DFT results

[scalar-relativistic CCSD(T)] chlorine–arsenic neutral-atom pair in isolation, most stable electronic state found, E = 0 for the dissociated atoms (remark: not checked against measurements): interaction potential at an internuclear distance of 0.4 Å = 2026.0 eV, interaction potential at an internuclear distance of 0.45 Å = 1497.1 eV, interaction potential at an internuclear distance of 0.5 Å = 1110.7 eV, interaction potential at an internuclear distance of 0.6 Å = 605.6 eV, interaction potential at an internuclear distance of 0.7 Å = 354.6 eV, interaction potential at an internuclear distance of 0.8 Å = 222.8 eV
[scalar-relativistic PBE0] magnesium–nickel neutral-atom pair in isolation, most stable electronic state found, E = 0 for the dissociated atoms (remark: not checked against measurements): interaction potential at an internuclear distance of 1.6 Å = 3.535 eV, interaction potential at an internuclear distance of 1.8 Å = 1.149 eV, interaction potential at an internuclear distance of 2 Å = -0.171 eV, interaction potential at an internuclear distance of 2.2 Å = -0.748 eV
[scalar-relativistic PBE0] oxygen–silicon neutral-atom pair in isolation, most stable electronic state found, E = 0 for the dissociated atoms (remark: not checked against measurements): interaction potential at an internuclear distance of 0.1 Å = 8484.9 eV, interaction potential at an internuclear distance of 0.125 Å = 5959.2 eV, interaction potential at an internuclear distance of 0.15 Å = 4408.0 eV, interaction potential at an internuclear distance of 0.2 Å = 2663.7 eV, interaction potential at an internuclear distance of 0.25 Å = 1720.3 eV, interaction potential at an internuclear distance of 0.3 Å = 1147.3 eV
[scalar-relativistic CCSD(T)] zirconium–iodine neutral-atom pair in isolation, most stable electronic state found, E = 0 for the dissociated atoms (remark: not checked against measurements): interaction potential at an internuclear distance of 0.35 Å = 8317.9 eV, interaction potential at an internuclear distance of 0.4 Å = 5705.5 eV, interaction potential at an internuclear distance of 0.45 Å = 4090.1 eV, interaction potential at an internuclear distance of 0.5 Å = 3044.0 eV, interaction potential at an internuclear distance of 0.6 Å = 1764.3 eV, interaction potential at an internuclear distance of 0.7 Å = 1035.9 eV